| formula | symmetry | system | method | remark | formation energy [eV] |
|---|---|---|---|---|---|
| SnZnGe2O6 | R3, #146 | neutral missing zinc atom (VZn), 40-atom supercell, referenced to the pure elements | r2SCAN+D3(BJ)-ATM | doubtful: it includes the strain energy of another functional's geometry | 0.53 |
| Ti6Ni7 | R-3m | neutral Ti vacancy (15-fold site), 52-atom cell, Ti-rich | r2SCAN meta-GGA | - | 3.02 |
| MgInAl | P4/nmm, #129 | neutral aluminum antisite on the indium site (AlIn), 54-atom supercell, referenced to the pure elements | HSE06 hybrid DFT | doubtful: it includes the strain energy of another functional's geometry | 0.25 |
| Sr2Zn3Al4Si | P-4m2, #115 | neutral hydrogen interstitial (H_i), 30-atom supercell, referenced to the pure elements | r2SCAN meta-GGA | - | 0.27 |
| Ta4Pt | I4/m, #87 | neutral tantalum antisite on the platinum site (TaPt), 25-atom supercell, Ta-rich conditions | rVV10 | doubtful: it includes the strain energy of another functional's geometry | 0.07 |
| Ba2MoO4 | I4/mmm, #139 | neutral missing oxygen atom (VO) (next to 2 Mo), 35-atom supercell, referenced to the pure elements | BLYP | doubtful: it includes the strain energy of another functional's geometry | 5.74 |
| Sr2Pt3PdSi4 | P-4m2, #115 | neutral missing silicon atom (VSi) (site 1 of 3), 30-atom supercell, referenced to the pure elements | r2SCAN meta-GGA | - | 1.36 |
| BaMgO2 | P3_121, #152 | neutral missing oxygen atom (VO), 36-atom supercell, referenced to the pure elements | r2SCAN meta-GGA | - | 6.41 |
| PdAu14In | Amm2, #38 | neutral missing gold atom (VAu) (site 6 of 7), 32-atom supercell, referenced to the pure elements | DFT (PBEsol) | - | 0.63 |
| Cd5Zn3Se2Te6 | R3m | neutral Te vacancy (site 1 of 6), 48-atom cell, from the pure elements | HSE06 hybrid DFT | doubtful: it includes the strain energy of another functional's geometry | 2.48 |
| MgSnO2 | Aem2, #39 | neutral copper interstitial (Cu_i), 32-atom supercell, referenced to the pure elements | rVV10 | - | 2.01 |
| Pd3S8 | R-3 | neutral H interstitial, 33-atom cell, S-rich | MACE-MPA-0 (machine-learned potential) | - | 0.25 |
| LaNiAgSi2 | P4/nmm | neutral La vacancy, 30-atom cell, from the pure elements | r2SCAN meta-GGA | - | 5.09 |
| EuTa2O6 | P4/mmm, #123 | neutral missing oxygen atom (VO) (6-fold site), 36-atom supercell, referenced to the pure elements | r2SCAN meta-GGA | - | 6.16 |
| WPt6Ag | P4/mmm, #123 | neutral missing platinum atom (VPt) (next to 8 Pt and 4 W), 32-atom supercell, referenced to the pure elements | r2SCAN meta-GGA | - | 1.24 |
| HfAg3 | P4/nmm, #129 | neutral hydrogen interstitial (H_i), 32-atom supercell, Hf-rich conditions | DFT (PBEsol) | - | -0.47 |
| Ti4TaC4 | I4/m, #87 | neutral native carbon interstitial (C_i), 36-atom supercell, referenced to the pure elements | DFT (PBEsol) | - | -2.28 |
| Hf3TaN4 | Pmm2 | neutral Ta vacancy, 32-atom cell, from the pure elements | AM05 | doubtful: it includes the strain energy of another functional's geometry | 2.68 |
| BeAcGeH | P3m1 | neutral Ge-on-Be antisite, 36-atom cell, from the pure elements | DFT (PBEsol) | - | 0.64 |
| Ag6Mo2O7F3Cl | P3m1, #156 | neutral missing oxygen atom (VO) (site 1 of 3), 38-atom supercell, referenced to the pure elements | HSE06 hybrid DFT | doubtful: it includes the strain energy of another functional's geometry | 2.87 |
| Hf2TiCu4Si4 | C2/m, #12 | neutral titanium antisite on the copper site (TiCu), 33-atom supercell, referenced to the pure elements | HSE06 hybrid DFT | doubtful: it includes the strain energy of another functional's geometry | 0.68 |
| Mg7In2Ga | P3m1, #156 | neutral missing indium atom (VIn) (8-fold site), 40-atom supercell, referenced to the pure elements | r2SCAN meta-GGA | - | 1.40 |
| V2WB6 | P6/mmm, #191 | neutral missing boron atom (Va_B), 27-atom supercell, referenced to the pure elements | SevenNet-0 (machine-learned potential) | - | 0.13 |
| Sn6GeSi5 | Pm, #6 | neutral fluorine interstitial (F_i), 24-atom supercell, referenced to the pure elements | DFT (PBEsol) | - | -2.20 |